First-principles data

At the r2SCAN level, tetragonal Tl<sub>2</sub>Pb<sub>2</sub>CrO<sub>6</sub> (space group I4/mmm) shows a density of states within about 0.4 eV of the Fermi level of 0.379 states/eV per atom, a spin polarisation near the Fermi level of 36.17 % and a largest spin moment on one atom of 1.474 μB.